DFT results

r2SCAN molecular dynamics predicts that the recoil ejection of SiF from the surface of H-terminated Si0.5Ge0.5(100)-(2×1), one H per dimer atom, with F replacing H at 0.8 nm⁻² (Si at z_top − 1.57 Å (z_top = highest atom), SiF kicked as one unit along the outward normal, bonded to the surface via 2 Si-Si and 1 Si-Ge, A = 1.22 nm², T = 0 K, 8.598 eV recoil, single trajectory) has a force pulling the SiF back (at 97.3 fs) of 0.62 eV/Å, a force pulling the SiF back (at 119.8 fs) of 0.36 eV/Å and a force pulling the SiF back (at 143.8 fs) of 0.25 eV/Å.